CaZn2Bi2 [No. 164] by r2SCAN meta-GGA -> density of states within about 0.2 eV of the Fermi level 0.042 states/eV per atom
KLaZr2O6 [No. 123] by HSE06 hybrid DFT -> theoretical smallest direct gap 4.825 eV
gamma-MgH2 [Pbcn] by DFT (PBEsol) -> mean electron effective mass 0.52 m_e
AgCu2I4 [No. 111], (110)-plane biaxial strain: +1% by MACE-MPA-0 (machine-learned potential) -> volume 34 Å³/atom
Mg8SeTe7 [Fmm2], -1.5% biaxial strain in the (100) plane by PET-OMat-S (machine-learned potential) -> energy relative to the unstrained cell 2.640 meV/atom, mean in-plane stress, positive in tension -0.845 GPa
MgYRh2Si2 [No. 164] by HSE06 hybrid DFT (remark: without LO-TO splitting) -> highest zone-center phonon frequency 379 cm-1
manganese(III) bromide [No. 148], ferromagnetic by HSE06 hybrid DFT -> largest spin moment on one atom 4.077 μB
Cs2ScAgCl6 [No. 225] by PET-MAD-S 1.6 (machine-learned potential) -> formation energy -2.1 eV/atom